Simulation summary

When the (10-10) surface of Zr2AlN (space group P63/mmc) is calculated with PBEsol, the work function Φ is 3.7 eV. When ZnTiNb2O8 (space group Cm) is calculated with HSE06, the theoretical min. direct gap is 3.77 eV and the theoretical fundamental gap including spin–orbit effects is 3.77 eV. We ran the study of adsorption in HSE06+D4 (starting from r2SCAN's structures) on the (10-14) surface of LaScO3 (space group R-3c) and found that its ΔE<sub>ads</sub>(OH) at the HSE06-D4 level is 1.11 eV. We ran r2SCAN+rVV10 on CdSnSbP (space group #9) and found that its magnetic moment is 0.0 μ_B/atom.